Task: estimate the HSE06 result for SnScBa₂O₆ in Fm3̄m, #225.
Answer: theoretical band gap 0.00 eV

Task: estimate the HSE06 result for Zn₂LaCsCl₈ in R3̄, #148.
Answer: theoretical band gap 5.26 eV

Task: estimate the r²SCAN result for PbTiO3 in R-3c.
Answer: theoretical band gap 1.87 eV

Task: estimate the r²SCAN result for LaRh5As2 in Immm.
Answer: theoretical band gap 0.00 eV

Q: What does HSE06 give for UCaBa₂O₆ in P2₁/c, #14?
A: The theoretical band gap is 4.13 eV.

Task: estimate the HSE06 result for Pu₂LiK₃O₉ in P3̄m1, #164.
Answer: theoretical band gap 2.71 eV

Q: What does HSE06 give for Rb2NaIrH6 in Fm-3m?
A: The theoretical band gap is 3.56 eV.

Q: What does HSE06 give for HfNiCsS₃ in P1̄, #2?
A: The theoretical band gap is 1.55 eV.